Computed values

PbIBr in #62 by r2SCAN+rVV10 -> ρ 7.00 g cm⁻³, cohesion energy 2.90 eV/atom
CdP₈Te in #7 by r2SCAN+rVV10 -> ρ 3.40 g cm⁻³, energy relative to competing phases 33 meV/atom, cohesion energy 3.29 eV/atom
CsNaLa2O4 in P21 by r2SCAN+rVV10 -> ρ 5.43 g cm⁻³, cohesion energy 5.52 eV/atom
TiMnP in #189, no spin by r²SCAN -> ρ 6.03 g cm⁻³, cohesion energy 4.70 eV/atom, total density of states (TDOS) at E_F 0.72 per eV per atom